wurtzite BeO with Zn on 25% of the cation sites, stress-free, one quasi-random Be36Zn12O48 cell, single domain / r2SCAN+rVV10 / clamped-ion piezoelectric constant e33: -0.59 C/m² / internal-strain part of the piezoelectric constant e33: 1.21 C/m² / clamped-ion elastic constant C33: 457 GPa